Calculated properties

With DFT-HSE06, we obtain for Cs3CePu2S6 [C2/m] a computed direct band gap of 2.63 eV.

With DFT-r2SCAN, we obtain for the cobalt nickel arsenide CoNiAs [Pnma, no. 62] an E_f of -0.1 eV per atom.

Calculations on CaAu4In2Al [R-3m] with DFT-r2SCAN yield an Au 5d orbital occupancy per atom of 9.7, an occupied Au 5d band centre relative to EF of -5.11 eV, an In 5s orbital occupancy per atom of 1.4, an occupied In 5s band centre relative to EF of -5.62 eV, an In 5p orbital occupancy per atom of 2.4 and an occupied In 5p band centre relative to EF of -3.42 eV.

Calculations on SrZn2WN4 [I-42m] with r²SCAN + spin-orbit coupling yield an Eg (r2SCAN+SOC) of 2.10 eV.

Calculations on the lithium yttrium oxide Li₅YO₄ [P2/m, no. 10] with r²SCAN + spin-orbit coupling yield a valence-band spin-splitting energy of 0.00 meV, a coefficient α of the SOC-induced valence-band spin splitting of 0.00 eV Å, a magnitude of the conduction-band spin splitting of 0.00 meV and a SOC-induced spin-splitting parameter α (conduction band) of 0.00 eV Å.

With DFT-r2SCAN, we obtain for Hf₂AlC MAX phase a G of 114 GPa, an E of 271 GPa, a Poisson's coefficient ν of 0.19, a ρ of 9.94 g/cm^3, a bulk modulus (K) of 144 GPa and an elastic anisotropy (universal index) of 0.02. As measured, it has a density of 9.94 g/cm³ (theoretical density from lattice parameters).

With r²SCAN+rVV10, we obtain for the lithium scandium bromide LiSc₂Br₆ [C2/c, no. 15] a Sc 3d orbital occupancy per atom of 1.7, a Br 4p orbital occupancy per atom of 5.5 and a normalized first moment of the occupied Br 4p projected density of states about the VBM of -4.56 eV.

With DFT-r2SCAN, we obtain for Ca2CoH5 [I4mm] a mean Bader atomic volume of calcium of 13.5 Å3, a mean Bader atomic volume of cobalt of 16.7 Å3 and a mean Bader atomic volume of hydrogen of 8.4 Å3.

Calculations on ordered HfGe₀.₅Si₀.₅ [P2₁/m, no. 11] with DFT-r2SCAN yield an imaginary part of the dielectric constant due to interband transitions at 3 eV of 14 and an imaginary part of the dielectric constant due to interband transitions at 5 eV of 12.

With DFT-r2SCAN, we obtain for intermetallic Ag₂Zn [I4/mmm, no. 139] a DOS at EF of 0.28 per eV per atom.

With r²SCAN+rVV10, we obtain for intermetallic LaY₄Bi₅ [Immm, no. 71] a ⟨q_Bader⟩(La) of 1.53 e, a ⟨q_Bader⟩(Y) of 1.71 e and a ⟨q_Bader⟩(Bi) of -1.67 e.

With DFT-r2SCAN, we obtain for intermetallic Mg₂RhHg₂ [I4/mmm, no. 139] a cell volume per atom of 19 Å³/atom.